First-principles data

TASK run on LaAlTa₂O₈ in P2/m (remark: doubtful) finished: me* = 1.10 m_0
r²SCAN+D3(BJ)-ATM+SOC run on LuAlBr₆ in C2 (remark: doubtful) finished: me* = 0.77 m_0
r2SCAN meta-GGA run on Pb₅Hg₂S₆Se in Imm2 finished: me* = 0.74 m_0
GGA-PBEsol run on LiNbOsPb in F4̄3m finished: me* = 0.40 m_0